| Crystal | Symmetry | Case | Method | Remark | Result |
|---|---|---|---|---|---|
| (11-20) NiCdSe2 surface | #160 | 8.2 Å thick film | PBE | - | surface energy σ 0.2 J m-2 |
| Ca4Sb2Se | #187 | - | PBEsol | doubtful | low-frequency dielectric constant 16 |
| SnSi5C6 | Cm | Al substituting for Sn, 1 in 4 | PBE | - | lattice constant a 5.493 angstrom; lattice parameter b 9.512 angstrom; c 5.485 angstrom; average distance from the impurity site to the 4 nearest atoms 2.020 angstrom; change in average atomic volume -1.157 % |
| (11-20) MoNbCN surface | #156 | 7.3 Å thick film | r2SCAN | - | DOS within ~0.2 eV of EF 0.373 states/eV per atom |